DFT results

r2SCAN + spin-orbit coupling + Boltzmann transport with a constant relaxation time run on MoYC2 (space group Pnma), structure optimized with r2SCAN, axes chosen so that c > a > b (remark: the same calculation in r2SCAN missed its lab check on Hall coefficients for a constant mean free path; the mean Hall coefficient's sign depends on the scattering that is assumed) finished: ordinary weak-field Hall coefficient at 295 K (negative if electron-like) (field along a) = 4.11 ×10⁻¹⁰ m³/C, ordinary weak-field Hall coefficient at 295 K (negative if electron-like) (field along b) = -2.66 ×10⁻¹⁰ m³/C, ordinary weak-field Hall coefficient at 295 K (negative if electron-like) (field along c) = 7.11 ×10⁻¹⁰ m³/C, ordinary weak-field Hall coefficient at 295 K (negative if electron-like) (averaged over directions) = 2.85 ×10⁻¹⁰ m³/C
HSE06 + Boltzmann transport with a constant relaxation time run on Sr3Ge2N2 (space group P21/m), structure optimized with r2SCAN, axes chosen so that c > a > b (remark: the same calculation in r2SCAN missed its lab check on Hall coefficients for a constant mean free path; so anisotropic that a polycrystal's value can lie far from the mean; numerically unsure, as it hardly conducts in one direction) finished: ordinary weak-field Hall coefficient at 295 K (negative if electron-like) (averaged over directions) = 1.10 ×10⁻¹⁰ m³/C